Calculated properties

r2SCAN+rVV10 run on single Cd atom on suspended graphene with a one-ring pore (six C atoms removed) and N substituted at its 6 rim sites, as adsorbed finished: Bader charge of Cd = 1.27 e, distance of closest approach between Cd and N atoms = 2.32 Å
DFT-r2SCAN run on AlN (P63mc), Cd on Al's site at the inversion domain boundary of the type IDB* on (10-10), charge -1 finished: net atomic charge of Cd from Bader analysis, site nearest the fault plane = 0.96 e, distance between cadmium and its closest atom, for Cd on the site nearest the fault plane = 2.126 Å, net atomic charge of Cd from Bader analysis, far from the fault = 0.96 e, Cd nearest-neighbour distance far from the fault plane = 2.159 Å
r2SCAN (VASP) run on Al (Fm-3m), Cd on Al's site at the intrinsic stacking fault on (111) finished: net atomic charge of Cd from Bader analysis, site nearest the fault plane = -0.7 e, minimum Cd–Al separation for the site nearest the fault plane = 2.868 Å, off-center displacement of Cd at the site closest to the fault plane = 0.02 Å, net atomic charge of Cd from Bader analysis, far from the fault = -0.8 e, minimum Cd–Al distance far from the fault plane = 2.864 Å, off-center displacement of Cd far from the fault = 0.00 Å
DFT-r2SCAN run on an extra Cd atom in organosilicate glass (SiCOH) with CH2 as a quarter of its bridges, charge 0, mean over cells' lowest sites (remark: the glass is a bond-switching model) finished: Bader charge of Cd = 0.08 e, net magnetic moment (spin) = 0 μB